Formula, Symmetry, Functional, Small-sphere absorption in water over the 400–700 nm range [μm²/μm³], Small-sphere absorption in water over the 700–1350 nm range [μm²/μm³]
intermetallic Ba2Zn4In3Ga, P-4m2, DFT-r2SCAN, 17, 6.4
Ag2ZnAl, P2/m, DFT-r2SCAN, 11, 3.2
indium tantalum fluoride In2TaF8, P-1, r2SCAN+rVV10, 1.6, 7.4
intermetallic WPt9Al2, P4/mmm, DFT-r2SCAN, 8.6, 2.7
Hf3Ti2Sb3, P63/mcm, DFT-r2SCAN, 14, 5.5
zirconium aluminum antimonide Zr5AlSb3, P63/mcm, DFT-r2SCAN, 16, 4.6
Ti5Ru4Rh, P4/mmm, DFT-r2SCAN, 7.0, 3.7
Hf2TiN2, C2/m, DFT-r2SCAN, 17, 5.5
intermetallic WPd5Ag2, I4/mmm, DFT-r2SCAN, 10, 2.8
intermetallic MnRuPtZn, F-43m, DFT-r2SCAN, 12, 4.1
scandium aluminum silicide ScAlSi2, I-4m2, DFT-r2SCAN, 7.2, 2.7
strontium palladium silver phosphide Sr2PdAgP2, P-6m2, DFT-r2SCAN, 14, 13